First-principles data

[HISS] Cu2O in Pn-3m, Mg on Cu's site, net spin 0 μB at charge +1 and 1 μB at charge 0 (remark: it has rearranged away from the named sites; this method missed its lab check): ε(0/1+) − E_v = 2.14 eV, E_c − ε(0/1+) = 0.71 eV
[r2SCAN+rVV10 + SOC] substitutional defect Mg_S in an unsupported 2H-MoS₂ sheet one monolayer thick (remark: such values missed their lab check): ε(1+/2+) − E_v = -0.61 eV, E_c − ε(1+/2+) = 2.34 eV, (+2/+1) charge transition level relative to the vacuum level = -6.73 eV, ε(0/1+) − E_v = 0.41 eV, E_c − ε(0/1+) = 1.31 eV, (+1/0) charge transition level relative to the vacuum level = -5.71 eV
[r2SCAN with HSE06 band edges] ordered In₀.₂₅Al₀.₇₅P in P4̄3m, Au_Al, ordered phase of the alloy (remark: spin-orbit coupling matters here, and is left out; less sure for a partly filled d or f shell; the host's gap may be too narrow): ε(0/1+) − E_v = 0.43 eV, E_c − ε(0/1+) = 1.98 eV, ε(1−/0) − E_v = 1.03 eV, E_c − ε(1−/0) = 1.37 eV, ε(2−/1−) − E_v = 1.54 eV, E_c − ε(2−/1−) = 0.87 eV
[G0W0 from r2SCAN + r2SCAN relaxation energies] rutile MgF₂ in P4₂/mnm, Rh_Mg (remark: less sure for a partly filled d or f shell; an unsure finite-size correction; the carriers may be the host's own; a charge may not be stable; the host's gap may be too narrow; not converged with the cell's size; not checked against measurements): ε(1+/2+) − E_v = 2.40 eV
[HSE06] WO₃ in P2₁/c, Pt_W (remark: spin-orbit coupling matters here, and is left out; a charge may not be stable; less sure for a partly filled d or f shell; the host's gap is unsure): ε(0/1+) − E_v = 0.86 eV, E_c − ε(0/1+) = 2.30 eV
[r2SCAN with HSE06 band edges] ordered AlSb₀.₁₂₅As₀.₈₇₅ in F4̄3m, Br_Sb, ordered phase of the alloy: ε(0/2+) − E_v = 1.36 eV, E_c − ε(0/2+) = 0.29 eV
[HSEsol] 3C-SiC in F-43m, Al on Si's site next to Al on Si's site, in its lowest form at each charge (remark: not checked against measurements): ε(1−/0) − E_v = 0.16 eV, pressure coefficient of the (0/-1) transition level relative to the valence band maximum = 1 meV/GPa, ∂(E_CBM − ε(0/-1))/∂P = -4 meV/GPa
[HSE06] α-Al₂O₃, V_Al-Ge_Al associate, global-minimum configuration found for each charge state (remark: not checked against measurements): ε(2−/1−) − E_v = 1.57 eV, pressure coefficient of the (-1/-2) transition level relative to the valence band maximum = 5 meV/GPa, ∂(E_CBM − ε(-1/-2))/∂P = 47 meV/GPa